Simulation summary

Crystal; Space group; Method; Absolute difference between the HSE06 mean linear thermal expansion coefficient from 300 to 1000 K and 5 × 10⁻⁶/K [ppm/°C]
orthorhombic-I zirconium dioxide; Pbca, No. 61; derived from first-order quasi-harmonic phonons in HSE06 (with r2SCAN's k-mesh correction); 1.7
HfO2; Pbcn; derived from first-order quasi-harmonic phonons in HSE06 (with r2SCAN's k-mesh correction); 1.2